Calculated properties

At the HSE06 ΔSCF on r2SCAN geometries level, an In atom (with a share of the trapped electrons; neighbours O at 2.09, 2.20 and 2.21 Å; nearest metal In at 2.80 Å; 2.71 Å from the defect) at interstitial H (charge -1; as a hydroxyl; nearest metals Ga at 2.3 Å, Ga at 2.6 Å, In at 2.7 Å, Ga at 2.8 Å and Ga at 3.1 Å) in amorphous ternary oxide containing indium and gallium in a mole ratio of 1 to 5 (remark: not checked against measurements; a learned potential made the glass; metals trap two of the electrons, and in HSE06 such forms are almost never as stable as charge +1; without the cell's charged background, about 0.2 eV higher per unit of positive charge) shows an In 3d BE shift vs. mean In BE of the defect-free film of -0.64 eV.
According to PBE0-D3(BJ) on r2SCAN+rVV10 geometries, the reaction Si-O + CH3OH → Si-OCH3 + H-O of one molecule with one Si-O bond in Zn₂SiO₄ with an amorphous structure (one typical bond, r(Si–O) = 1.62 Å, CN(attacked Si) = 4 O, CN(leaving O) = 1 Si + 2 Zn, θ at O = 120°, 141° relative to the bond) (remark: a learned potential made the glass; leaves out any barrier to the bond's final parting) has a computed E_g (Γ point, TS) of 4.39 eV.
At the RPBE//r2SCAN+rVV10 level, the reaction O-H* + O-Al(OMe)2* → (O)2Al(OMe)* + MeOH (later ligand exchange; following O-H* + Al(OMe)3 → O-Al(OMe)2* + MeOH; the grafted Al is bonded to one O and two OH of the surface) on hydroxylated α-Al2O3(0001), with 15.3 bridging OH per nm² (1.37 nm² cell) (remark: not checked against measurements) shows a reaction energy ΔE with the products at infinite separation of -0.12 eV, an E_adsorbed products − E_reactants, before desorption of -0.31 eV and a ΔE_des (gaseous product) of 0.19 eV.
According to rev-vdW-DF2, the reaction AlH(CH3)2* → AlH(CH3)* + CH3* on Al-terminated Al3Ta(110) precovered with 17.9 Ta per nm² (1.4 nm² cell) (remark: this method missed its lab check on clean surfaces' barriers; it may split as it lands; the barrier may be too high, as the path starts above the reactants' lowest state; further bonds break past the saddle) has an E_TS − E_IS, with the adsorbed reactant as initial state of 0.32 eV.
According to DFT-r2SCAN, Si-site Ru at the coincidence heterointerface of CoSi₂(111) (Si termination) with TaN(0001) (WC prototype, Ta termination) (Γ = 1/0.86 atoms/nm², 7:12 interface supercell, twisted by 10.9°, TaN lattice strained -2.2% and -2.2%) (remark: not checked against measurements; an idealized interface, with no sites tried inside the TaN; may depend strongly on the coverage; the solute relaxes over 1 Å off that site) has a ΔE_seg for the lowest-energy segregation site, bulk CoSi₂ substitutional reference (negative = attractive) of -0.96 eV.
According to HSE06 on r2SCAN geometries, an O atom (bonded to 1 In, 1 Ga and 2 Zn; 3.94 Å from the defect) at interstitial H (charge -1; as a hydroxyl; nearest metals In at 2.6 Å, In at 2.7 Å, In at 2.7 Å, In at 2.8 Å and In at 2.9 Å) in amorphous In-Ga-Zn-O (In:Ga:Zn = 2:3:1) (remark: such values missed their lab check; a learned potential made the glass; it may ionize in a larger cell; metals trap two of the electrons, and in HSE06 such forms are almost never as stable as charge +1; includes a lasting rearrangement of the glass) has a ¹⁷O quadrupolar coupling constant C_Q of 1.97 MHz.
According to DFT-HSE06, the hydrogen-scandium pair (Hᵢ–Sc_Hf) in monoclinic HfO₂ (charge -1, spin 1/2, about C1 symmetry, nucleus: Hf with 7 O at 2.09 to 2.24 Å and 1 H at 2.35 Å, with the most spin) (remark: hardly checked against measurements for such a metal; this charge is never the stable one; the orbital term is left out, and may be large; the isotropic part lacks core polarization) has an isotropic component of the ¹⁷⁷Hf hyperfine tensor of -22.6 MHz and a dipolar ¹⁷⁷Hf hyperfine coupling constant T (A∥ = a_iso + 2T) of 5.54 MHz.
According to harmonic transition-state theory on r2SCAN+rVV10//rev-vdW-DF2, the reaction SiH3N(CH3)2* → SiH2N(CH3)2* + H* on Ni/Si-terminated NiSi(111) precovered with 3.5 N(CH3)2 per nm² (1.16 nm² cell) (remark: the same calculation in rev-vdW-DF2 missed its lab check on clean surfaces' barriers; the barrier may be far too high, as the path may not begin at the reactant's lowest pose; getting through the layer probably has a higher barrier; may be too fast, as any rise to the separated fragments isn't counted) has a log10 of the reactive sticking coefficient at 300 °C, neglecting site blocking by the layer of -4.1.
At the ωB97M-V//ωB97X-D3(BJ) level, the gas-phase dissociation Co(NH2)(iPr-amd)⁺ → Co(iPr-amd)⁺ + NH2 (iPr-amd: N,N'-diisopropylacetamidinato) (remark: not checked against measurements; a ground state's spin is unsure) shows an energy of dissociation at 0 K of 2.33 eV.
According to r2SCAN+rVV10, rock-salt-structured SrO with Sr-site Mg substitution (1 in 16 f.u.) (unstressed R3m structure) (remark: not checked against measurements) has a mean distance between strontium and its coordinating neighbours of 2.557 Å, a length of the shortest bond to any strontium atom of 2.500 Å, an effective coordination number (ECoN) of Sr of 5.9, a max. Sr displacement from ideal site of 0.10 Å, a mean distance between magnesium and its coordinating neighbours of 2.082 Å and a length of the shortest bond to any magnesium atom of 2.080 Å.
At the r2SCAN ΔSCF on r2SCAN+rVV10 geometries level, a C atom (in C2H6N; bonded to 3 H and N; one of 2 alike) of the adsorbed product of the step SiMe3(NMe2) → SiMe3* + NMe2* on bare, unpassivated (110) InAs (0.64 nm⁻² coverage) (remark: not checked against measurements; the product may have lower forms) shows a C 1s core-level shift (CLS) from the C site with 3 H and one N as nearest neighbors in an isolated DMATMS molecule of -1.65 eV, an initial-state contribution to the C 1s core-level shift relative to C bonded to 3 H and N in gas-phase SiMe3(NMe2) of -0.02 eV and a final-state component of the C 1s CLS vs C bonded to 3 H and N in Me3SiNMe2(g) of -1.63 eV.
According to r2SCAN+rVV10 on rescaled rev-vdW-DF2 geometries, N diffusion into the Al-terminated γ-TiAl(110) surface (indices of the four-atom cell, the most weakly bound atom of an adsorbed layer of 4.4 N atoms/nm² (3 per cell), with the others left on the surface, from its most stable site on the surface to that up to 2.15 Å deep) (remark: not checked against measurements; the slab may have a lower magnetic state; the shallow and deep sites lie at nearly one depth) has an overall energy barrier without zero-point correction of 0.85 eV.
At the B2GP-PLYP-D3(BJ)//ωB97X-D3(BJ) level, the gas-phase dissociative ionization e⁻ + Ru(CO)(tBu-dad) → Ru(tBu-dad) + CO⁺ + 2 e⁻ (tBu-dad: 1,4-di-tert-butyl-1,4-diazabutadiene) (remark: not checked against measurements; a ground state's spin is unsure) shows a thermodynamic energy threshold E_thr at 0 K of 16.88 eV.
At the DFT-HSE06 level, strontium at the indium position (Sr_In) in indium aluminum phosphide InAl₃P₄ (P4̄3m, No. 215) (atomically ordered alloy) (remark: a charge may not be stable; a further charge may be stable; not checked against measurements) shows a most positive stable charge state of 3 e.
At the binary-encounter-Bethe (BEB) theory on G0W0 levels//ωB97X-D3(BJ) level, gaseous Zn(OEt)2 (name: diethoxozinc) (remark: not checked against measurements) shows an electron-impact total ionization cross section (TICS) at 70 eV of 17.6 Å², an electron-impact total ionization cross section (TICS) at 100 eV of 17.7 Å², an electron-impact total ionization cross section (TICS) at 200 eV of 15.0 Å², an electron-impact total ionization cross section (TICS) at 500 eV of 9.40 Å² and an electron-impact total ionization cross section (TICS) at 1000 eV of 5.90 Å².
According to G0W0@ωB97X-D3(BJ)//ωB97X-D3(BJ), gaseous Rh(C5Me5)(C2H4) (name: (ethylene)(pentamethylcyclopentadienyl)rhodium) (remark: not checked against measurements) has a binding energy of occupied level 1 counted down from the HOMO, degenerate levels counted once of 6.3 eV, a binding energy of occupied level 2 counted down from the HOMO, degenerate levels counted once of 7.4 eV, a binding energy of occupied level 3 counted down from the HOMO, degenerate levels counted once of 7.8 eV, a binding energy of occupied level 4 counted down from the HOMO, degenerate levels counted once of 8.1 eV, a binding energy of occupied level 5 counted down from the HOMO, degenerate levels counted once of 8.6 eV and a binding energy of occupied level 6 counted down from the HOMO, degenerate levels counted once of 9.4 eV.
At the RPBE on rescaled r2SCAN geometries level, an unsupported nanowire of diameter 0.46 nm with its axis along [100], made of Nb (Im3̄m, No. 229) (3 atoms per unit cell) (remark: functionals differ widely on its moments) shows an electronic density of states at the Fermi energy, N(E_F) of 1.36 states/(eV atom).
According to DFT-r2SCAN, polar Pca2₁ Hf₀.₇₅Zr₀.₂₅O₂ containing Gd on 12.5% of cation sites together with compensating O-site vacancies on 3.12% of O sites (0 GPa, Hf₂₁Zr₇Gd₄O₆₂ quasirandom supercell, single configuration) has an average low-frequency dielectric constant at constant strain of 23.4, a long-axis (a) static dielectric constant, strain-clamped of 20.3, a static dielectric constant along b at fixed strain of 24.0 and a static dielectric tensor component ε_33 at fixed strain, with 3 along the polar axis c of 25.9.
According to PBEsol ΔSCF on r2SCAN+rVV10 geometries, a surface O atom (bonded to Ge, and to Zr of the adsorbate; level with the adsorbate-free surface's top heavy atom) beside the adsorbed product of the step O-H* + Zr(NMe2)4 → O-Zr(NMe2)3* + HNMe2 on OH/H-terminated Ge(100)-(2×1) (one of each per dimer, all OH on the same side of the dimer row) (0.78 nm⁻² coverage) (remark: its lab check passed, but had no case like this; the product may have lower forms) has an E_B(O 1s) (adsorbate-free surface E_vac = 0, calibrated to one experimental line) of 534.84 eV.
According to DFT-HSE06, the tantalum-strontium pair (Ta_Hf–Sr_Hf) in hafnium zirconium oxide HfZrO₄ (Pc, No. 7) (atomically ordered alloy, global-minimum geometry for each charge state q) (remark: the spin is unsure; the pair may not be bound; the supercell may bias an open shell's anisotropy; its two charges lie on unlike sites or axes; not checked against measurements) has a thermodynamic transition level ε(-2/-3) relative to the valence band maximum at a hydrostatic volumetric strain of -1.5% of 5.348 eV, a thermodynamic transition level ε(-2/-3) relative to the valence band maximum at a hydrostatic volumetric strain of +1.5% of 5.255 eV, a (-2/-3) charge transition level above the VBM at -2% biaxial strain in the (001) plane of 5.197 eV, a (-2/-3) charge transition level above the VBM at +2% biaxial strain in the (001) plane of 5.307 eV, a (-2/-3) charge transition level above the VBM at -1% strain under uniaxial stress along [100] of 5.297 eV and a (-2/-3) charge transition level above the VBM at +1% strain under uniaxial stress along [100] of 5.301 eV.
According to DFT-r2SCAN, a Ga atom (bonded to 4 O; 3.52 Å from the defect) at interstitial H (charge +1; as a hydroxyl; nearest metals Ga at 2.4 Å, In at 2.6 Å, In at 2.7 Å, In at 3.0 Å and Ga at 3.1 Å) in amorphous In-Ga oxide (In:Ga = 1:2) (remark: not checked against measurements; a learned potential made the glass; without the cell's charged background, about 0.2 eV higher per unit of positive charge; with the core hole its sign may differ) has an initial-state ΔBE(Ga 1s) vs. the Ga mean in the defect-free film of 0.57 eV and a Ga 1s binding energy shift without final-state effects, relative to the same atom in the absence of the defect of 0.10 eV.
At the r2SCAN on HSE06 geometries level, the lithium-aluminum pair (Liᵢ–Al_Si) in low quartz (SiO₂) (charge +1, spin 1/2, about C1 symmetry, nucleus: O with 2 Si at 1.60 to 1.64 Å, 2.52 Å from the atom with the most spin) (remark: HSE06, which gave the structure, may spread the hole too far) shows a ¹⁷O quadrupole coupling constant of -4.27 MHz and a Voronoi spin population of the atom of 0.106 electrons.
According to rev-vdW-DF2, Ni(cyclo[C(CHCH3)CHCHCHCH]) adsorbed on Al-terminated NiAl(100) (remark: this method missed its lab check) has a formation energy relative to Ni(s), CH₄(g) and H₂(g) of 4.77 eV.
At the DFT-HSE06 level, the hafnium-calcium pair (Hf_Al–Ca_La) in rhombohedral LaAlO₃ (most favourable atomic arrangement for each defect charge) (remark: rough, as the host's stress is far from linear; depends on the cell's size; not checked against measurements) shows a relaxation volume ΔV_rel of the 0 charge state of 13.0 Å^3, a strain derivative of the formation energy in charge state 0 under tensile biaxial strain in the (001) plane of -55 meV/%, a dE_f/dε for uniaxial stress ∥ [100] (ε > 0 in tension, q = 0, min. over orientations) of -89 meV/% and a strain derivative of the defect formation energy for uniaxial stress along [100] (tensile strain positive), charge state 0, maximum over defect orientations of 47 meV/%.